Calculated properties

crystal	symmetry	method	remark	result	measured
C3BiH9	P-1	r2SCAN+rVV10	-	maximum phonon frequency 3147 cm⁻¹; first moment of the normalized phonon density of states 1210 cm⁻¹; Debye temperature Θ_D based on the mean phonon frequency ⟨ω⟩ 2320 K; max. phononic bandgap width 1562 cm⁻¹; zero-point energy 224.9 meV atom⁻¹; c_v at 298 K 0.543 kJ/(kg K)	-
RbCa(CO3)F	P-62m	r2SCAN	-	maximum phonon frequency 1535 cm⁻¹; highest LO phonon frequency at Γ 1535 cm⁻¹; first moment of the normalized phonon density of states 424 cm⁻¹; Debye temperature Θ_D based on the mean phonon frequency ⟨ω⟩ 813 K; max. phononic bandgap width 298 cm⁻¹; zero-point energy 78.8 meV atom⁻¹	-
KZnAs	P-6m2	r2SCAN+rVV10	-	maximum phonon frequency 274 cm⁻¹; highest LO phonon frequency at Γ 274 cm⁻¹; first moment of the normalized phonon density of states 137 cm⁻¹; Debye temperature Θ_D based on the mean phonon frequency ⟨ω⟩ 263 K; max. phononic bandgap width 8 cm⁻¹; zero-point energy 25.5 meV atom⁻¹	-
Ho2O2Se	P-3m1	r2SCAN	-	maximum phonon frequency 566 cm⁻¹; highest LO phonon frequency at Γ 565 cm⁻¹; first moment of the normalized phonon density of states 253 cm⁻¹; Debye temperature Θ_D based on the mean phonon frequency ⟨ω⟩ 485 K; max. phononic bandgap width 68 cm⁻¹; zero-point energy 47.0 meV atom⁻¹	-
Au2O3	Fdd2	r2SCAN	-	maximum phonon frequency 657 cm⁻¹; highest LO phonon frequency at Γ 657 cm⁻¹; first moment of the normalized phonon density of states 353 cm⁻¹; Debye temperature Θ_D based on the mean phonon frequency ⟨ω⟩ 677 K; max. phononic bandgap width 126 cm⁻¹; zero-point energy 65.6 meV atom⁻¹	-
AgCu2AsTe4	I-42m	r2SCAN+rVV10	may be too low, without LO-TO splitting	maximum phonon frequency 206 cm⁻¹	-
Ba3Y2Cu2PtO10	C2/m	r2SCAN	-	maximum phonon frequency 652 cm⁻¹; highest LO phonon frequency at Γ 642 cm⁻¹; first moment of the normalized phonon density of states 289 cm⁻¹; Debye temperature Θ_D based on the mean phonon frequency ⟨ω⟩ 554 K; max. phononic bandgap width 0 cm⁻¹; zero-point energy 53.7 meV atom⁻¹	-
BiAl(BO3)2	C2	r2SCAN	-	maximum phonon frequency 1492 cm⁻¹; highest LO phonon frequency at Γ 1492 cm⁻¹; first moment of the normalized phonon density of states 541 cm⁻¹; Debye temperature Θ_D based on the mean phonon frequency ⟨ω⟩ 1038 K; max. phononic bandgap width 150 cm⁻¹; zero-point energy 100.6 meV atom⁻¹	-
SmZn12	I4/mmm	r2SCAN	-	maximum phonon frequency 277 cm⁻¹; first moment of the normalized phonon density of states 133 cm⁻¹; Debye temperature Θ_D based on the mean phonon frequency ⟨ω⟩ 256 K; max. phononic bandgap width 0 cm⁻¹; zero-point energy 24.8 meV atom⁻¹; c_v at 298 K 0.334 kJ/(kg K)	-
Sr3Mn2MoO9	P-3m1	r2SCAN+U	has imaginary modes; may be too low, without LO-TO splitting	maximum phonon frequency 829 cm⁻¹	-
Al2SnO4	Ama2	r2SCAN	-	maximum phonon frequency 994 cm⁻¹; highest LO phonon frequency at Γ 994 cm⁻¹; first moment of the normalized phonon density of states 421 cm⁻¹; Debye temperature Θ_D based on the mean phonon frequency ⟨ω⟩ 808 K; max. phononic bandgap width 67 cm⁻¹; zero-point energy 78.3 meV atom⁻¹	-
CaTi(SO4)3	R3c	r2SCAN	-	maximum phonon frequency 1354 cm⁻¹; first moment of the normalized phonon density of states 509 cm⁻¹; Debye temperature Θ_D based on the mean phonon frequency ⟨ω⟩ 977 K; max. phononic bandgap width 218 cm⁻¹; zero-point energy 94.7 meV atom⁻¹; c_v at 298 K 0.722 kJ/(kg K)	-
Ta3Cr3N	Fd-3m	r2SCAN	-	maximum phonon frequency 597 cm⁻¹; first moment of the normalized phonon density of states 246 cm⁻¹; Debye temperature Θ_D based on the mean phonon frequency ⟨ω⟩ 471 K; max. phononic bandgap width 189 cm⁻¹; zero-point energy 45.7 meV atom⁻¹; c_v at 298 K 0.213 kJ/(kg K)	-
Ca2BiMnO6	Cmc21	r2SCAN+U	-	maximum phonon frequency 839 cm⁻¹; highest LO phonon frequency at Γ 838 cm⁻¹; first moment of the normalized phonon density of states 329 cm⁻¹; Debye temperature Θ_D based on the mean phonon frequency ⟨ω⟩ 632 K; max. phononic bandgap width 160 cm⁻¹; zero-point energy 61.3 meV atom⁻¹	-
AgIrTeO6	P-31c	r2SCAN	may be too low, without LO-TO splitting	maximum phonon frequency 654 cm⁻¹	-
SrLa2Se4	Fd-3m	r2SCAN+rVV10	-	maximum phonon frequency 213 cm⁻¹; highest LO phonon frequency at Γ 213 cm⁻¹; first moment of the normalized phonon density of states 115 cm⁻¹; Debye temperature Θ_D based on the mean phonon frequency ⟨ω⟩ 221 K; max. phononic bandgap width 0 cm⁻¹; zero-point energy 21.4 meV atom⁻¹	-
NaBaP3O6N3H3	C2/m	r2SCAN	-	maximum phonon frequency 3453 cm⁻¹; highest LO phonon frequency at Γ 3453 cm⁻¹; first moment of the normalized phonon density of states 709 cm⁻¹; Debye temperature Θ_D based on the mean phonon frequency ⟨ω⟩ 1360 K; max. phononic bandgap width 1929 cm⁻¹; zero-point energy 131.8 meV atom⁻¹	-
CoTaTe2	P3m1	r2SCAN+rVV10	-	maximum phonon frequency 310 cm⁻¹; highest LO phonon frequency at Γ 310 cm⁻¹; first moment of the normalized phonon density of states 159 cm⁻¹; Debye temperature Θ_D based on the mean phonon frequency ⟨ω⟩ 306 K; max. phononic bandgap width 53 cm⁻¹; zero-point energy 29.6 meV atom⁻¹	-
FeSe2	Pa-3	r2SCAN	-	maximum phonon frequency 339 cm⁻¹; highest LO phonon frequency at Γ 339 cm⁻¹; first moment of the normalized phonon density of states 219 cm⁻¹; Debye temperature Θ_D based on the mean phonon frequency ⟨ω⟩ 420 K; max. phononic bandgap width 0 cm⁻¹; zero-point energy 40.7 meV atom⁻¹	FeSe2 (Pnnm): Debye temperature 366 K (calorimetric, low-temperature limit)
Mn2ZrSnO6	R3	r2SCAN+U	-	maximum phonon frequency 723 cm⁻¹; highest LO phonon frequency at Γ 723 cm⁻¹; first moment of the normalized phonon density of states 329 cm⁻¹; Debye temperature Θ_D based on the mean phonon frequency ⟨ω⟩ 632 K; max. phononic bandgap width 84 cm⁻¹; zero-point energy 61.3 meV atom⁻¹	-
MnUO4	Imma	r2SCAN+U	-	maximum phonon frequency 754 cm⁻¹; highest LO phonon frequency at Γ 754 cm⁻¹; first moment of the normalized phonon density of states 307 cm⁻¹; Debye temperature Θ_D based on the mean phonon frequency ⟨ω⟩ 590 K; max. phononic bandgap width 0 cm⁻¹; zero-point energy 57.2 meV atom⁻¹	-
La3Ir	Pnma	r2SCAN	-	maximum phonon frequency 137 cm⁻¹; first moment of the normalized phonon density of states 75 cm⁻¹; Debye temperature Θ_D based on the mean phonon frequency ⟨ω⟩ 144 K; max. phononic bandgap width 0 cm⁻¹; zero-point energy 13.9 meV atom⁻¹; c_v at 298 K 0.162 kJ/(kg K)	-
Ag2AuAsS4	I-4	r2SCAN	has imaginary modes; may be too low, without LO-TO splitting	maximum phonon frequency 368 cm⁻¹	-
Ba2MnTiO6	R-3m	r2SCAN+U	-	maximum phonon frequency 735 cm⁻¹; first moment of the normalized phonon density of states 327 cm⁻¹; Debye temperature Θ_D based on the mean phonon frequency ⟨ω⟩ 628 K; max. phononic bandgap width 0 cm⁻¹; zero-point energy 60.9 meV atom⁻¹; c_v at 298 K 0.418 kJ/(kg K)	-
K2ZrGe2O7	C2/c	r2SCAN	-	maximum phonon frequency 919 cm⁻¹; highest LO phonon frequency at Γ 901 cm⁻¹; first moment of the normalized phonon density of states 346 cm⁻¹; Debye temperature Θ_D based on the mean phonon frequency ⟨ω⟩ 664 K; max. phononic bandgap width 157 cm⁻¹; zero-point energy 64.4 meV atom⁻¹	-
Nb3S4	P63/m	r2SCAN	-	maximum phonon frequency 405 cm⁻¹; first moment of the normalized phonon density of states 247 cm⁻¹; Debye temperature Θ_D based on the mean phonon frequency ⟨ω⟩ 474 K; max. phononic bandgap width 60 cm⁻¹; zero-point energy 45.9 meV atom⁻¹; c_v at 298 K 0.376 kJ/(kg K)	-
Ba3AlS4Br	Pnma	r2SCAN+rVV10	-	maximum phonon frequency 517 cm⁻¹; highest LO phonon frequency at Γ 517 cm⁻¹; first moment of the normalized phonon density of states 171 cm⁻¹; Debye temperature Θ_D based on the mean phonon frequency ⟨ω⟩ 328 K; max. phononic bandgap width 130 cm⁻¹; zero-point energy 31.8 meV atom⁻¹	-
Sr2ZnS3	Pnma	r2SCAN	-	maximum phonon frequency 331 cm⁻¹; highest LO phonon frequency at Γ 331 cm⁻¹; first moment of the normalized phonon density of states 171 cm⁻¹; Debye temperature Θ_D based on the mean phonon frequency ⟨ω⟩ 328 K; max. phononic bandgap width 0 cm⁻¹; zero-point energy 31.8 meV atom⁻¹	-
VCoB3	Cmcm	r2SCAN	-	maximum phonon frequency 956 cm⁻¹; first moment of the normalized phonon density of states 501 cm⁻¹; Debye temperature Θ_D based on the mean phonon frequency ⟨ω⟩ 960 K; max. phononic bandgap width 79 cm⁻¹; zero-point energy 93.1 meV atom⁻¹; c_v at 298 K 0.553 kJ/(kg K)	-
Cu2NiGeO4	P2/m	r2SCAN+U	-	maximum phonon frequency 774 cm⁻¹; highest LO phonon frequency at Γ 742 cm⁻¹; first moment of the normalized phonon density of states 361 cm⁻¹; Debye temperature Θ_D based on the mean phonon frequency ⟨ω⟩ 692 K; max. phononic bandgap width 17 cm⁻¹; zero-point energy 67.1 meV atom⁻¹	-
CaNi3(CO3)4	R32	r2SCAN+U	-	maximum phonon frequency 1603 cm⁻¹; highest LO phonon frequency at Γ 1600 cm⁻¹; first moment of the normalized phonon density of states 569 cm⁻¹; Debye temperature Θ_D based on the mean phonon frequency ⟨ω⟩ 1091 K; max. phononic bandgap width 284 cm⁻¹; zero-point energy 105.8 meV atom⁻¹	-
Tb2SiO4Se	Pbcm	r2SCAN	-	maximum phonon frequency 1005 cm⁻¹; highest LO phonon frequency at Γ 997 cm⁻¹; first moment of the normalized phonon density of states 368 cm⁻¹; Debye temperature Θ_D based on the mean phonon frequency ⟨ω⟩ 705 K; max. phononic bandgap width 238 cm⁻¹; zero-point energy 68.4 meV atom⁻¹	-